r2SCAN+rVV10 run on CaNb4O8 (Cm) finished: net magnetic moment μ = 0.00 μB per atom
r²SCAN run on Co2Ge2Zn (P-3m1) finished: heat of formation = -0.01 eV per atom